Pt9LiAg2 (P-3m1, No. 164) | DFT-r2SCAN | density of states within about 0.4 eV of the Fermi level 0.733 states/eV per atom
Hf2TiVO8 (Pmm2, No. 25), +1.6% uniaxial strain along [010], other dimensions held | DFT-PBEsol | density of states within about 0.4 eV of the Fermi level 0.254 states/eV per atom | spin polarisation near the Fermi level 82.94 % | largest spin moment on one atom 0.923 μB | energy relative to the unstrained cell 2.895 meV/atom | uniaxial stress, positive in tension 4.861 GPa
Pb3CdSe4 (I4/mmm, No. 139), I4/mmm order | DFT-r2SCAN | density of states within about 0.4 eV of the Fermi level 0.049 states/eV per atom | energy relative to the P4/mmm order 3.818 meV/atom
WTiO4 (I4_1md, No. 109), +2.4% biaxial strain in the (001) plane, other dimensions held | DFT-PBEsol (remark: doubtful: the average over energy may be far from the value at the Fermi level itself, and can even change the other way) | density of states within about 0.4 eV of the Fermi level 0.522 states/eV per atom
Ag2PbTe3 (Cmc2_1, No. 36) | DFT-PBEsol | density of states within about 0.4 eV of the Fermi level 0.583 states/eV per atom
Cu2ZnGeS4 (Ama2, No. 40) | v2-sregTM | density of states within about 0.4 eV of the Fermi level 0.326 states/eV per atom
TaNbWMo (P4mm, No. 99) | TM | density of states within about 0.4 eV of the Fermi level 0.762 states/eV per atom
Pt3HfTeSe7 (P3m1, No. 156), at 1 GPa | DFT-r2SCAN | density of states within about 0.4 eV of the Fermi level 0.242 states/eV per atom
Sr4MgZn3 (P4/mmm, No. 123) | DFT-PBEsol | density of states within about 0.4 eV of the Fermi level 0.745 states/eV per atom
LiNi2 (Pnma, No. 62), on the lattice of MgNi2 | r²SCAN+rVV10 | density of states within about 0.4 eV of the Fermi level 0.945 states/eV per atom | spin polarisation near the Fermi level -70.48 % | largest spin moment on one atom 0.654 μB
TiTa3SSe7 (Pm, No. 6) | rev-vdW-DF2 | density of states within about 0.4 eV of the Fermi level 0.656 states/eV per atom
C5H6N2Se4 (P-1, No. 2), at 6 GPa | r²SCAN+D3(BJ)-ATM | density of states within about 0.4 eV of the Fermi level 0.067 states/eV per atom
Ni12AlP3 (P4/mmm) | HISS | density of states within about 0.4 eV of the Fermi level 0.350 states/eV per atom
W3RuN4 (Fmm2, No. 42) | DFT-r2SCAN | density of states within about 0.4 eV of the Fermi level 0.369 states/eV per atom
Ba3Ag3Cd2InGe6 (F222, No. 22), +1.12% shear strain between [010] and [100] | DFT-r2SCAN | density of states within about 0.4 eV of the Fermi level 0.246 states/eV per atom | energy relative to the unstrained cell 0.391 meV/atom | shear stress 0.462 GPa
Cr6SnSi (P-3) | DFT (LDA) | density of states within about 0.4 eV of the Fermi level 0.830 states/eV per atom
In4Ga3P5Bi2 (R3m) | DFT-PBEsol | density of states within about 0.4 eV of the Fermi level 0.380 states/eV per atom
Ta5Nb5Mn2 (Pmm2, No. 25), Pmm2 order with 52% unlike pairs | DFT-PBEsol | density of states within about 0.4 eV of the Fermi level 1.020 states/eV per atom | energy relative to the Pmmm order 7.082 meV/atom
C10H6Br2AgI4N2 (P-1, No. 2) | MVS (remark: doubtful: the average over energy may be far from the value at the Fermi level itself, and can even change the other way) | density of states within about 0.4 eV of the Fermi level 0.113 states/eV per atom
BaScRhO6 (P-31c) | DFT-r2SCAN | density of states within about 0.4 eV of the Fermi level 0.608 states/eV per atom | largest spin moment on one atom 1.036 μB
Ga3Al4N3As4 (Imm2, No. 44), +6.75% shear strain between [010] and [001] | OFR2 | density of states within about 0.4 eV of the Fermi level 0.116 states/eV per atom
NbCo3NiAg (Cm, No. 8), Cm order with 33% unlike pairs | DFT-HSE06 | density of states within about 0.4 eV of the Fermi level 0.361 states/eV per atom | spin polarisation near the Fermi level -11.28 % | largest spin moment on one atom 2.050 μB
Mo3VSe3Te5 (P3m1, No. 156), at 6 GPa | rev-vdW-DF2 | density of states within about 0.4 eV of the Fermi level 0.238 states/eV per atom | spin polarisation near the Fermi level -15.30 % | largest spin moment on one atom 0.736 μB
Fe2Co7Pt3 (Cm), -2% biaxial strain in the (001) plane | HSE12s | density of states within about 0.4 eV of the Fermi level 0.277 states/eV per atom | spin polarisation near the Fermi level -27.05 % | largest spin moment on one atom 3.547 μB
Zn3Hg3Se5Te (C2/m) | DFT-r2SCAN | density of states within about 0.4 eV of the Fermi level 0.250 states/eV per atom
BaNi2Zn3 (Cmcm, No. 63), +3.38% shear strain between [001] and [010] | BEEF-vdW | density of states within about 0.4 eV of the Fermi level 0.578 states/eV per atom
Hf6Co4Cu5Au (Amm2, No. 38) | DFT-HSE06 | density of states within about 0.4 eV of the Fermi level 0.396 states/eV per atom
C10H8Cl2AgI2N2 (P-1), -2.4% biaxial strain in the (001) plane | DFT (LDA) | density of states within about 0.4 eV of the Fermi level 0.111 states/eV per atom
Ti2NbCo4Ge4 (Immm, No. 71), +1.5% biaxial strain in the (010) plane | BEEF-vdW | density of states within about 0.4 eV of the Fermi level 0.790 states/eV per atom
ScNi2Si3 (I4/mmm) | WC | density of states within about 0.4 eV of the Fermi level 0.480 states/eV per atom
Sn2GeO3 (C2/c, No. 15) | DFT-r2SCAN | density of states within about 0.4 eV of the Fermi level 0.168 states/eV per atom
Y2ScZn6Al6 (Fmmm), -2.4% uniaxial strain along [001] | HISS | density of states within about 0.4 eV of the Fermi level 0.198 states/eV per atom | energy relative to the unstrained cell 5.938 meV/atom | uniaxial stress, positive in tension -4.432 GPa